Simulation summary

antiferrodistortive STO, complex of an O monovacancy and a Ti monovacancy (V_O–V_Ti), charge -2, on the O site with 2 Ti at 1.96 Å and 4 Sr at 2.67 to 2.85 Å, atom: Sr with 12 O at 2.64 to 3.15 Å, 3.1 Å from the defect / r2SCAN ΔSCF (remark: such values missed their lab check, which had only other elements) / ΔE_B(Sr 3d) relative to the perfect crystal 0.12 eV / initial-state Sr 3d binding-energy shift with respect to the pristine crystal 0.12 eV / ΔE_B(Sr 3d) due to final-state effects (vs. the pristine host) 0.00 eV
bilayer H-MoTe2 at 0° twist with the stacking sequence AbA BcB, stacking listed bottom to top, anions in uppercase / r2SCAN+rVV10 (remark: not checked against measurements) / change in electrostatic potential from the bottom vacuum to the top vacuum -51.6 mV / valence-band splitting Δ_v(K) between the two highest bands 58 meV / site-averaged interlayer electrostatic potential difference φ_upper − φ_lower -49.2 mV / transferred electron density Δn (bottom layer → top layer) 1.53 ×10¹² cm⁻²
cubic Lu1 Pd2 Sn1 [Fm-3m], crystal structure from r2SCAN / r2SCAN + spin-orbit coupling / average Fermi velocity 6.65 ×10⁵ m/s
reaction Ru(CH2CHCHCH2)(PhEt)(g) + 2 N2H4(g) → Ru(s) + PhEt(g) + 4 HCN(g) + 5 H2(g), PhEt: ethylbenzene / r2SCAN+rVV10//rev-vdW-DF2 (remark: this method missed its lab check, putting depositions too far uphill) / reaction energy without zero-point or thermal corrections 4.21 eV / reaction free energy at 200 °C with each gas at 1 bar -1.88 eV / reaction free energy at 300 °C with each gas at 1 bar -2.87 eV / reaction free energy at 400 °C with each gas at 1 bar -3.88 eV
Ti diffusion in bulk bcc W / RPBE (remark: the same calculation in r2SCAN missed its lab check) / diffusion activation energy Q, including any defect formation 4.98 eV
4H-silicon carbide, Si-site Mg (Mg_Si), 4H polytype, charge -1, spin 1/2, on the quasi-cubic site of Si, about Cs symmetry, nucleus: Si with 4 C at 1.86 to 1.89 Å, 1.86 Å from the atom with the most spin / r2SCAN on HSE06 geometries (remark: the isotropic part lacks core polarization) / ²⁹Si isotropic hyperfine coupling constant 24.4 MHz / anisotropic ²⁹Si hyperfine constant b (A∥ = a + 2b) 0.30 MHz
the reaction Mo(PF3)6(g) + 2 SiH3CH3(g) → MoSi2(s) + 6 PF3(g) + 2 H2(g) + 2 CH4(g) / ωB97M-V with measured sublimation enthalpies and rev-vdW-DF2's formation energy of the solid (remark: this method missed its lab check) / ΔH_298K for the reaction 0.15 eV
gaseous GeMe3(OCH2CF3), name: trimethyl(2,2,2-trifluoroethoxy)germane / B2GP-PLYP-D3(BJ)//ωB97X-D3(BJ) (remark: not checked against measurements) / vertical ionization energy 10.00 eV / adiabatic ionization energy (AIE) 9.21 eV
near-interface oxygen vacancy in a-HfO2/a-InGa3Zn2O8, 6.3 Å into the amorphous InGa3Zn2O8 from interface 1, total charge +1, reaction: H in the O vacancy → the vacancy + H on a nearby anion / r2SCAN (remark: one path at one site in one model; the products have a lower arrangement; not checked against measurements) / energy of the transition state relative to the final state 0.96 eV / E_FS − E_IS 0.11 eV
Zr(NMe2)4 adsorbed on bare Mo(110), molecular adsorption, coverage 0.89 nm⁻² / r2SCAN+rVV10 / net Bader charge of the adsorbate -0.46 e / Φ(with adsorbate) − Φ(without adsorbate) -1.70 eV
(001)-oriented monoclinic HfO2 on amorphous SiO2, O atom (bonded to 1 Si at 1.59 Å and 1 Hf at 2.01 Å with an angle of 146°; 1.3 Å into the amorphous SiO2 from the interface) in a stack / HSE06 ΔSCF (remark: atoms' shifts narrowly missed their lab check; one small model of the interface; includes this model's interface dipole) / O 1s core-level shift relative to the mean binding energy inside the monoclinic HfO2 -0.07 eV
the gas-phase dissociation SiF3(OH) → SiF3 + OH / r2SCAN-D4//ωB97X-D3(BJ) (remark: not checked against measurements) / BDE at 0 K 5.70 eV
amorphous SiO2 with 4.1 OH/nm², reaction (O)2Hf(NEtMe)2* + H2O → (O)2Hf(NEtMe)(OH)* + HNEtMe (co-reactant's ligand exchange; following O-H* + Hf(NEtMe)4 → O-Hf(NEtMe)3* + HNEtMe and then O-H* + O-Hf(NEtMe)3* → (O)2Hf(NEtMe)2* + HNEtMe; the grafted Hf is bonded to two O of the surface), periodic surface cell, 1.45 nm² / r2SCAN+rVV10 (remark: not checked against measurements; one patch of a glass that a learned potential made; the reference surface relaxed to a lower form) / binding energy before reaction (negative if bound) -0.91 eV / reaction energy with both reactants and products at infinite separation -0.30 eV / ΔE_rxn from the separated reactants to the separated products, at the most favourable site found -0.41 eV / reaction energy from separated reactants to adsorbed products, before desorption -1.46 eV / desorption energy of the gaseous product 1.17 eV
SiBr4 adsorbed on bare Rh(111), coverage 1.01 per nm², intact / r2SCAN+rVV10 (remark: at best metastable, as a reacted form is lower in r2SCAN+rVV10) / net Bader charge of the adsorbate 0.05 e / Φ(with adsorbate) − Φ(without adsorbate) -1.09 eV
gas-phase DI process e⁻ + Sr(O2CH)2 → 2e⁻ + Sr(O2CH)⁺ + O2CH / ωB97M-V//ωB97X-D3(BJ) (remark: not checked against measurements) / reaction threshold energy from thermochemistry at 0 K 10.78 eV
interstitial O in amorphous In-Ga-Zn-O with an In:Ga:Zn atomic ratio of 4:2:3, site where the 0 charge state forms a peroxide anion, each O coordinated to two In, at 2.11 and 2.29 Å for one O and 2.17 and 2.21 Å for the other / r2SCAN (remark: a learned potential made the glass; not checked against measurements, and a related check on crystals missed; a single hole may be bound too weakly; one site in one model) / effective U of the defect -0.16 eV
Al(CH2CHCH2)(C2H5)2* dissociation into Al(CH2CHCH2)(C2H5)* and C2H5* on the Al/Ni-terminated NiAl(110) surface / r2SCAN+rVV10//rev-vdW-DF2 (remark: the same calculation in rev-vdW-DF2 missed its lab check) / activation energy from the adsorbed reactant 0.39 eV / transition-state energy referenced to the vapour-phase reactant -1.33 eV
O migration toward the Ni/Si-terminated (111) face of NiSi from just beneath it, axes b < a < c, 1.3 O atoms/nm², from its most stable site 2.15 to 4.3 Å deep to that up to 2.15 Å deep / rev-vdW-DF2 + harmonic transition-state theory (remark: not checked against measurements; a lower minimum on the inner side makes the barrier from there higher; rough, as the saddle is mainly a motion of other atoms; the saddle leads to a state with a displaced host atom) / log10 of the rate coefficient in 1/s at 200 °C 5.9 / log10 of the rate coefficient in 1/s at 300 °C 7.1 / log10 of the rate coefficient in 1/s at 400 °C 8.0
amorphous In-Ga-Zn oxide (In:Ga:Zn = 5:1:6), In atom (bonded to 4 O; to 5 O without the defect; 2.54 Å from the defect) at an O vacancy holding one H (charge +1; as H on metal; the missing O was bonded to 2 In and 2 Zn; nearest metals Zn at 2.0 Å, In at 2.3 Å, Zn at 2.4 Å, In at 2.5 Å and Zn at 2.9 Å) / r2SCAN (remark: such values missed their lab check, which had only other elements; a learned potential made the glass) / nuclear quadrupole interaction constant C_Q(¹¹⁵In) 353 MHz / electric field gradient asymmetry parameter 0.29
Co(CO)2(NO)* dissociation into Co(CO)(NO)* and CO* on the Al/Co-terminated CoAl(110) surface / rev-vdW-DF2 (remark: this method puts whole depositions too far uphill) / reaction energy at infinite separation of the adsorbed species -0.41 eV
substitutional fluorine impurity (F_O) in amorphous In-Ga-Zn-O of composition In:Ga:Zn = 1:2:1, E_F = E_C, relative to ½F2 and ½O2, O site bonded in the pristine host to Zn at 1.93, 1.94 and 2.01 Å and Ga at 2.02 Å / HSE06 (remark: a learned potential made the glass; not checked against measurements; one site in one model) / formation energy of the defect in the +1 charge state -1.18 eV / formation energy of the defect in the -1 charge state 0.27 eV
gas-phase dissociative ionization e⁻ + BH(OtBu) → BH + OtBu⁺ (rearranged) + 2 e⁻ / ωB97M-V//ωB97X-D3(BJ) (remark: not checked against measurements) / reaction threshold energy from thermochemistry at 0 K 10.92 eV
dissociative ionization of gas-phase PHBr2 by electron impact to give PHBr⁺ + Br + 2e⁻ / PBE0-D3(BJ)//ωB97X-D3(BJ) (remark: not checked against measurements) / reaction threshold energy from thermochemistry at 0 K 11.72 eV
hydroxylated (0001) surface of wurtzite-type ZnO, bearing 5.6 bridging OH groups per square nanometre, reaction O-H* + Hf(NMe2)4 → O-Hf(NMe2)3* + HNMe2 (first ligand exchange), periodic surface cell, 1.08 nm² / RPBE//r2SCAN+rVV10 (remark: r2SCAN+rVV10 missed its lab check on barriers; the polar slab has an unscreened field) / transition-state energy relative to the adsorbed state 0.23 eV / saddle-point energy relative to the separated reactants -0.01 eV / reverse activation barrier measured from the adsorbed final state 0.74 eV / overall energy barrier including desorption (largest rise from any state to a later one) 0.23 eV